Simulation summary

formula, symmetry, functional, stiffness matrix element C44 [GPa], νH, longitudinal wave velocity of the polycrystalline aggregate [km/s], polycrystalline transverse sound velocity [km/s], θD^el [K]
LuIn₃GaN₅, "R3m, no. 160", PET-OMAD-S (machine-learned potential), 35.47, 0.343, 5.186, 2.538, 345.5